Computed values

Q: What does harmonic transition-state theory on RPBE//rev-vdW-DF2 give for reaction of adsorbed Ni(tmeda)Cl2 with adsorbed AlI3 to give adsorbed Ni(tmeda)Cl and adsorbed AlClI3 on Al-terminated NiAl(100) (tmeda: tetramethylethylenediamine) (remark: an adsorbate has partly split; the barrier may be far too high, as the path may not begin at the reactant's lowest pose; only an estimate, as no saddle converged; further bonds break past the saddle)?
A: The log10 of the backward rate constant in site⁻¹ s⁻¹ at 300 °C and unit coverages is 9.7.

Task: estimate the LAK with a full core hole on r2SCAN geometries result for an O atom (neighbours In at 2.13 Å (which has 5 O), In at 2.13 Å (5 O), In at 2.26 Å (6 O), In at 2.27 Å (6 O)) in glassy In2O3 (quenched, defect-free, sample ID 5, 1 eV broadening applied, energy calibrant: measured ZnO peak) (remark: not checked against measurements; a learned potential made the glass).
Answer: maximum cross-section σ_max of the 1st of 3 O K-edge absorption peaks 1.28 Mb, absolute height of the 2nd of 3 peaks in the oxygen K-edge absorption spectrum 0.69 Mb and photoabsorption cross-section σ at the 3rd of 3 O K-edge peaks 0.67 Mb

Task: estimate the RPBE ΔSCF on r2SCAN+rVV10 geometries result for an F atom (in F3Si; bonded to Si, and to Ta of the surface; one of 2 alike) of reacted SiF4 (split into F3Si (on Ta) and F (on Ta)) on Ta(110) (clean surface) (adsorbed at an areal density of 0.81/nm²) (remark: not checked against measurements; other products may be lower).
Answer: ΔBE(F 1s) vs. F bonded to Si in SiF4(g) (adsorbate-free surface work function Φ added) -3.91 eV

Task: estimate the rev-vdW-DF2 result for the band of the symmetric C-H stretch of CH2 bonded to C and three Mo (one mode per cell) at the reacting site before the step Et* + H* → C2H6 (earlier: C2H6 dissociates at a bond to H) on bare Mo(110) (1.1 nm² cell) (remark: such values missed their lab check in r2SCAN+rVV10).
Answer: band position (harmonic approximation) 2585 1/cm